Calculated properties

Task: estimate the DFT-PBEsol result for a 2D form of SnSSe (constrained to the PtSSe lattice).
Answer: calculated Eg (direct) 1.351 eV

Q: What does GW (G0W0@LDA) give for Cd2SSe in P3m1?
A: The calculated Eg (direct) is 1.194 eV.